First-principles data

amorphous oxide of In and Ga in the atomic ratio 3:1, In atom (bonded to 5 O; 3.21 Å from the defect) at interstitial H (charge -1; as H on metal; nearest metals In at 1.8 Å, In at 1.9 Å, In at 2.9 Å, In at 3.2 Å and In at 3.3 Å)
functional: r2SCAN
remark: not checked against measurements; a learned potential made the glass; usually not the lowest form at this charge; without the cell's charged background, about 0.2 eV higher per unit of positive charge; with the core hole its sign may differ
initial-state ΔBE(In 1s) vs. the In mean in the defect-free film: -0.33 eV
In 1s binding energy shift in the initial-state approximation, relative to the same atom without the defect: -0.01 eV

amorphous InGaZnO4 cooled from the melt at 3 K/ps, In atom (bonded to 4 O; to 5 O without the defect; 2.29 Å from the defect) at an O vacancy (charge 0; the missing O was bonded to 2 In and 1 Ga; nearest metals In at 1.4 Å, In at 2.3 Å, Ga at 2.4 Å, In at 3.1 Å and Zn at 3.2 Å)
functional: r2SCAN
remark: not checked against measurements; a learned potential made the glass; with the core hole its sign may differ
initial-state ΔBE(In 1s) vs. the In mean in the defect-free film: 0.54 eV
In 1s binding energy shift in the initial-state approximation, relative to the same atom without the defect: 0.33 eV

amorphous oxide of In and Zn in the atomic ratio 2:1, In atom (neighbours O at 2.11, 2.11, 2.18, 2.19 and 2.32 Å; H at 1.97 Å; nearest metal In at 3.22 Å; 1.97 Å from the defect) at an O vacancy holding one H (charge -1; as H on metal; the missing O was bonded to 3 In; nearest metals In at 1.7 Å, In at 2.3 Å, In at 2.5 Å, In at 3.0 Å and In at 3.0 Å)
functional: r2SCAN
remark: not checked against measurements; a learned potential made the glass; the structure isn't a minimum in HSE06; it may ionize in a larger cell; metals trap two of the electrons, and in HSE06 such forms are almost never as stable as charge +1; without the cell's charged background, about 0.2 eV higher per unit of positive charge; with the core hole its sign may differ
initial-state ΔBE(In 1s) vs. the In mean in the defect-free film: 0.15 eV
In 1s binding energy shift in the initial-state approximation, relative to the same atom without the defect: -0.35 eV

amorphous 3:2:1 indium-gallium-zinc oxide, In atom (bonded to 5 O; 3.00 Å from the defect) at interstitial H (charge -1; as H on metal; nearest metals Ga at 1.6 Å, Ga at 2.9 Å, In at 3.0 Å, Zn at 3.5 Å and Ga at 3.5 Å)
functional: r2SCAN
remark: not checked against measurements; a learned potential made the glass; usually not the lowest form at this charge; without the cell's charged background, about 0.2 eV higher per unit of positive charge; with the core hole its sign may differ
initial-state ΔBE(In 1s) vs. the In mean in the defect-free film: -0.16 eV
In 1s binding energy shift in the initial-state approximation, relative to the same atom without the defect: 0.01 eV

amorphous In-Ga-Zn oxide (In:Ga:Zn = 3:1:1), In atom (bonded to 6 O; 2.58 Å from the defect) at interstitial H (charge +1; as a hydroxyl; nearest metals In at 2.6 Å, In at 2.6 Å, In at 2.6 Å, Ga at 2.7 Å and In at 2.8 Å)
functional: r2SCAN
remark: not checked against measurements; a learned potential made the glass; includes a lasting rearrangement of the glass; without the cell's charged background, about 0.2 eV higher per unit of positive charge; with the core hole its sign may differ
initial-state ΔBE(In 1s) vs. the In mean in the defect-free film: -0.09 eV
In 1s binding energy shift in the initial-state approximation, relative to the same atom without the defect: 0.18 eV

amorphous oxide of In and Zn in the atomic ratio 5:1, In atom (bonded to 5 O; to 6 O without the defect; 3.11 Å from the defect) at interstitial H (charge -1; as a hydroxyl; nearest metals Zn at 2.5 Å, In at 2.7 Å, In at 2.9 Å, In at 2.9 Å and In at 3.1 Å)
functional: r2SCAN
remark: not checked against measurements; a learned potential made the glass; it may ionize in a larger cell; metals trap two of the electrons, and in HSE06 such forms are almost never as stable as charge +1; includes a lasting rearrangement of the glass; without the cell's charged background, about 0.2 eV higher per unit of positive charge; with the core hole its sign may differ
initial-state ΔBE(In 1s) vs. the In mean in the defect-free film: -0.11 eV
In 1s binding energy shift in the initial-state approximation, relative to the same atom without the defect: 0.07 eV

amorphous oxide of In and Ga in the atomic ratio 2:1, In atom (bonded to 5 O; to 6 O without the defect; 3.98 Å from the defect) at an O vacancy (charge 0; the missing O was bonded to 2 In and 1 Ga; nearest metals Ga at 1.5 Å, In at 1.9 Å, In at 2.4 Å, In at 3.2 Å and Ga at 3.3 Å)
functional: r2SCAN
remark: not checked against measurements; a learned potential made the glass; with the core hole its sign may differ
initial-state ΔBE(In 1s) vs. the In mean in the defect-free film: -0.10 eV
In 1s binding energy shift in the initial-state approximation, relative to the same atom without the defect: 0.03 eV

amorphous-phase In2O3, In atom (bonded to 6 O; 3.88 Å from the defect) at interstitial H (charge +1; as a hydroxyl; nearest metals In at 2.4 Å, In at 2.4 Å, In at 2.5 Å, In at 2.7 Å and In at 3.5 Å)
functional: r2SCAN
remark: not checked against measurements; a learned potential made the glass; the structure isn't a minimum in HSE06; without the cell's charged background, about 0.2 eV higher per unit of positive charge; with the core hole its sign may differ
initial-state ΔBE(In 1s) vs. the In mean in the defect-free film: -0.09 eV
In 1s binding energy shift in the initial-state approximation, relative to the same atom without the defect: 0.09 eV